Computed values

LDA run on NbTaLi2O6 (space group R3) finished: mixing enthalpy with respect to R3c LiTaO3 and R3c LiNbO3 = 1.182 meV per atom